Computed values

compound & case & theory & remark & ⁷¹Ga quadrupole coupling C_Q (eQV_zz/h) [MHz] \\
\hline
amorphous InGaZnO4 & Ga atom (bonded to 4 O; 3.37 Å from the defect) (the higher in coupling of 2 such) at interstitial H (charge -1; as a hydroxyl; nearest metals Ga at 2.5 Å, Ga at 2.5 Å, Zn at 2.6 Å, Zn at 3.0 Å and In at 3.3 Å) & HSE06 on r2SCAN geometries & such values missed their lab check; a learned potential made the glass; it may ionize in a larger cell; metals trap two of the electrons, and in HSE06 such forms are almost never as stable as charge +1; includes a lasting rearrangement of the glass & 23.8 \\